Simulation summary

When Al₄CuIr₅ (#123) ((001)-plane biaxial strain: -0.5%) is calculated with rMS-RPBEl, the near-Fermi-level density of states (DOS, window half-width ≈ 0.2 eV) is 0.285 states/eV per atom. We ran M06-SX on Zr3ReAl3Si2 (P-62m) (+3% uniaxial strain along [0001]) and found that its near-Fermi-level density of states (DOS, window half-width ≈ 0.2 eV) is 0.361 states/eV per atom. When PbHgCu₂S₃Se (#8) is calculated with TPSS, the near-Fermi-level density of states (DOS, window half-width ≈ 0.2 eV) is 0.270 states/eV per atom. We ran WC on Mo₂Lu₂C₃ (#12) ((001)-plane biaxial strain: -1.5%) and found that its near-Fermi-level density of states (DOS, window half-width ≈ 0.2 eV) is 0.301 states/eV per atom. When MnIr2Sn (Fm-3m) is calculated with WC, the near-Fermi-level density of states (DOS, window half-width ≈ 0.2 eV) is 0.521 states/eV per atom, the average vF is 3.564 10⁵ m/s, the spin polarization near the Fermi level is 11.66 % and the max. atomic spin moment ms is 3.689 μB. We ran optB86b-vdW on Pt₈Ge (#139) and found that its near-Fermi-level density of states (DOS, window half-width ≈ 0.2 eV) is 1.066 states/eV per atom. When Bi₂TiHf₃As₂ (#156) is calculated with PBEsol, the near-Fermi-level density of states (DOS, window half-width ≈ 0.2 eV) is 0.272 states/eV per atom, the Voigt–Reuss–Hill shear modulus is 58.12 GPa, the Hill-averaged Young's modulus is 148.7 GPa, the C11 is 158.5 GPa, the C12 is 80.55 GPa and the C13 is 90.39 GPa. We ran PBEsol on Sn₂Mn₂Ba (#139) and found that its near-Fermi-level density of states (DOS, window half-width ≈ 0.2 eV) is 0.409 states/eV per atom and its max. atomic spin moment ms is 3.604 μB. We ran r2SCAN on ordered TiGa₀.₇₅Al₀.₂₅ (#25) and found that its near-Fermi-level density of states (DOS, window half-width ≈ 0.2 eV) is 0.701 states/eV per atom. When Cr3Co7 (C2/m) (on the lattice of Cr3Ir7) is calculated with PBEsol (remark: doubtful), the near-Fermi-level density of states (DOS, window half-width ≈ 0.2 eV) is 1.817 states/eV per atom, the spin polarization near the Fermi level is -28.03 % and the max. atomic spin moment ms is 2.427 μB. When MnP-type MoAs is calculated with LDA, the near-Fermi-level density of states (DOS, window half-width ≈ 0.2 eV) is 0.610 states/eV per atom. We ran SG4 on Al₂La₄O (#139) (+2.4% [110]/[001] shear strain) and found that its near-Fermi-level density of states (DOS, window half-width ≈ 0.2 eV) is 0.906 states/eV per atom. We ran BEEF-vdW on Mn2Se3 (R-3c) and found that its near-Fermi-level density of states (DOS, window half-width ≈ 0.2 eV) is 0.616 states/eV per atom and its max. atomic spin moment ms is 2.778 μB. We ran HSE06 on CoFeNi₂ (#119) and found that its near-Fermi-level density of states (DOS, window half-width ≈ 0.2 eV) is 0.313 states/eV per atom, its spin polarization near the Fermi level is -35.30 % and its max. atomic spin moment ms is 3.288 μB. We ran vdW-DF3-opt1 on Sc3RuIr2Al3 (P-62m) (-1.2% uniaxial strain along [0001]) (remark: doubtful) and found that its near-Fermi-level density of states (DOS, window half-width ≈ 0.2 eV) is 0.773 states/eV per atom. When HfCoSi (R-3m) (on the lattice of VCoSi) is calculated with HSE06, the near-Fermi-level density of states (DOS, window half-width ≈ 0.2 eV) is 0.282 states/eV per atom. We ran r2SCAN on Al₄Fe₂Mn (#166) and found that its near-Fermi-level density of states (DOS, window half-width ≈ 0.2 eV) is 0.309 states/eV per atom, its spin polarization near the Fermi level is -0.35 %, its max. atomic spin moment ms is 3.234 μB and its orbital magnetic moment of the most magnetic element is 0.012 μB. When FeGeAl (#107) is calculated with r2SCAN+SOC, the near-Fermi-level density of states (DOS, window half-width ≈ 0.2 eV) is 0.186 states/eV per atom, the max. atomic spin moment ms is 1.296 μB and the magnitude of the largest atomic orbital magnetic moment is 0.022 μB. When LaNi4Sb2 (R-3m) is calculated with r2SCAN, the near-Fermi-level density of states (DOS, window half-width ≈ 0.2 eV) is 0.691 states/eV per atom. We ran LDA on FeCo2PdNi4 (P-4m2) and found that its near-Fermi-level density of states (DOS, window half-width ≈ 0.2 eV) is 1.173 states/eV per atom, its spin polarization near the Fermi level is -65.35 % and its max. atomic spin moment ms is 2.561 μB. We ran PBEsol on NiCoGeSi₃ (#160) and found that its near-Fermi-level density of states (DOS, window half-width ≈ 0.2 eV) is 0.202 states/eV per atom, its Voigt–Reuss–Hill shear modulus is 66.08 GPa, its Hill-averaged Young's modulus is 174.2 GPa, its C11 is 262.4 GPa, its C12 is 116.2 GPa and its C13 is 105.5 GPa. When NbTi₃N (#221) (with the lattice vectors of Hf₃NbN) is calculated with PBEsol, the near-Fermi-level density of states (DOS, window half-width ≈ 0.2 eV) is 0.726 states/eV per atom, the Voigt–Reuss–Hill shear modulus is 45.36 GPa, the Hill-averaged Young's modulus is 113.8 GPa, the C11 is 106.8 GPa, the C12 is 62.11 GPa and the C44 is 72.58 GPa. When AuNi₆Rh (#123) is calculated with r2SCAN, the near-Fermi-level density of states (DOS, window half-width ≈ 0.2 eV) is 1.093 states/eV per atom, the spin polarization near the Fermi level is -72.36 % and the max. atomic spin moment ms is 0.931 μB. When Co4Ga (I4/m) (-3.6% biaxial strain in the (001) plane) is calculated with PBEsol, the near-Fermi-level density of states (DOS, window half-width ≈ 0.2 eV) is 1.311 states/eV per atom, the spin polarization near the Fermi level is -64.13 %, the max. atomic spin moment ms is 1.306 μB, the MCA energy (positive for easy-axis anisotropy) is 0.149 meV/atom, the magneto-crystalline anisotropy energy (MAE) per volume (positive values favour an easy axis) is 2.268 MJ/m³ and the orbital magnetic moment of the most magnetic element is 0.067 μB. When CuAgNiCo (#25) is calculated with TM, the near-Fermi-level density of states (DOS, window half-width ≈ 0.2 eV) is 0.762 states/eV per atom, the average vF is 3.407 10⁵ m/s, the spin polarization near the Fermi level is -49.38 % and the max. atomic spin moment ms is 1.812 μB. When Al₄CuNi₂ (#12) is calculated with HSEsol, the near-Fermi-level density of states (DOS, window half-width ≈ 0.2 eV) is 0.247 states/eV per atom. When AlAu₃Mn (#11) is calculated with r2SCAN, the near-Fermi-level density of states (DOS, window half-width ≈ 0.2 eV) is 0.260 states/eV per atom, the spin polarization near the Fermi level is -9.47 % and the max. atomic spin moment ms is 4.212 μB. When NiPt₂Ta (#139) (uniaxial ε_[001] = +3%, ε⊥ = 0) is calculated with PBEsol, the near-Fermi-level density of states (DOS, window half-width ≈ 0.2 eV) is 0.420 states/eV per atom, the average vF is 4.925 10⁵ m/s, the ΔE vs. the undeformed cell is 15.81 meV/atom and the uniaxial tensile stress (negative in compression) is 11.63 GPa. We ran vdW-DF-cx on Ni3Ag2CuSn2 (Pm) and found that its near-Fermi-level density of states (DOS, window half-width ≈ 0.2 eV) is 0.524 states/eV per atom. When PtGe (#194) is calculated with r2SCAN, the near-Fermi-level density of states (DOS, window half-width ≈ 0.2 eV) is 0.404 states/eV per atom and the average vF is 9.019 10⁵ m/s. When SnLa₂O (#129) is calculated with HSE06, the near-Fermi-level density of states (DOS, window half-width ≈ 0.2 eV) is 0.155 states/eV per atom. We ran PBEsol on AgPd₂Mn (#123) (at a pressure of 16 GPa) and found that its near-Fermi-level density of states (DOS, window half-width ≈ 0.2 eV) is 0.320 states/eV per atom, its average vF is 5.842 10⁵ m/s, its spin polarization near the Fermi level is 40.82 % and its max. atomic spin moment ms is 3.872 μB.